formula  case  functional  remark  ¹⁷O QCC (C_Q) [MHz]  quadrupolar asymmetry parameter η_Q
am-InGaZnO4  O atom (neighbours Ga at 1.88 Å (which has 4 O), Zn at 2.04 Å (4 O), In at 2.11 Å (5 O), Zn at 2.37 Å (4 O); 2.05 Å from the defect) at an O vacancy (charge +2; the missing O was bonded to 2 In and 2 Zn; nearest metals Zn at 2.1 Å, In at 2.3 Å, In at 2.4 Å, Zn at 2.6 Å and Ga at 3.2 Å)  LAK on r2SCAN geometries  such values missed their lab check; a learned potential made the glass; the sign means little, as η is near 1  3.26  0.91